First-principles data

Calculations on K₂NaMnF₆ (space group I4/mmm) with r2SCAN+U yield a first-neighbor distance r(Mn–F) of 1.86 Å, a first-neighbor distance r(Na–F) of 2.21 Å and a first-neighbor distance r(K–F) of 2.88 Å.

With r2SCAN, we obtain for CaMn2Al10 (space group Cmcm) a logarithmic derivative of the magnetic moment with respect to volume of 1.82 and a bulk modulus (K) of 81.3 GPa.

Calculations on TlAgMnBr₄ (space group P2₁/m) with r2SCAN+U+rVV10 yield a magnetic moment per atom of 0.00 μB per atom.

Calculations on Mg₁₄NbGa (space group Amm2) with r2SCAN yield a density of electronic states at ε_F of 0.38 per eV per atom.

With r2SCAN, we obtain for Ba2MgAgZn2 (space group Ibam) an EFG V_zz (Ba) of 2.91 ×10²¹ V/m², an EFG asymmetry parameter η at the Ba site of 0.57, a Ba quadrupolar coupling constant C_Q (absolute value) of 16.6 MHz, a highest NQR transition frequency for Ba of 8.75 MHz, an EFG V_zz (Mg) of 1.19 ×10²¹ V/m² and an EFG asymmetry parameter η at the Mg site of 0.92.

With r2SCAN+rVV10, we obtain for C₁₂H₁₂NaO₁₂Tb (space group C222₁) (remark: 4f levels left out) a distance to the convex hull of 134 meV per atom and a ρ_calc of 2.31 g/cc.

Calculations on Pu₂HBr₃ (space group C2/m) with r2SCAN+U yield a free-carrier plasma frequency of 0.26 eV, an rms band velocity at the Fermi level of 0.30 ×10⁵ m/s, a ρ_0 × λ of 247 ×10⁻¹⁶ Ω m², a plasma frequency along the direction where it is lowest of 0.14 eV, an ω_p,max of 0.38 eV and a resistivity scaling figure of merit ρλ for the best axis of 124 ×10⁻¹⁶ Ω m².

Calculations on Cs₃Ca₂I₂Cl₅ (space group I4/mmm) with r2SCAN+rVV10 yield a distance to the convex hull of 0.0 meV per atom, a cohesive energy (E_coh) of 3.79 eV per atom, a ρ_calc of 3.51 g/cc and a DFT+SOC formation energy of -2.434 eV per atom.

With r2SCAN shifted to the HSE06 gap, we obtain for CaZn₂(O₂)(PO₄)₂ (space group C2/c) a lowest photon energy with direct absorption coefficient α_dir ≥ 1 μm⁻¹ of 3.45 eV, a calculated blueshift of the absorption onset from the bandgap of 0.00 eV, a lowest photon energy with direct absorption coefficient α_dir ≥ 10 μm⁻¹ of 7.78 eV, a direct optical absorption coefficient α at λ = 589 nm of 0.00 per μm and a η_max of an ideal 0.5 μm thick solar cell (direct transitions only) of 1.2 %.

With r2SCAN+rVV10, we obtain for BaB2Se4 (space group Cc) an effective hole mass 6° away from the [101] direction of 1.0 m_0, an effective mass of holes in the b direction of 2.8 m_0 and an effective mass of holes in the [101̄] direction of 2.9 m_0.

Calculations on Rb2Pa2S5 (space group Cmce) with r2SCAN+rVV10 yield a DOS-weighted average of E − E_VBM over occupied S 3p states of -3.72 eV.

With r2SCAN, we obtain for Ca₄PtO₆ (space group R3̄c) a stiffness coefficient c11 of 170 GPa, a stiffness coefficient c12 of 88.3 GPa, a stiffness coefficient c13 of 79.8 GPa, a stiffness coefficient c33 of 258 GPa, a stiffness coefficient c44 of 72.3 GPa and a stiffness coefficient c14 of 15.7 GPa.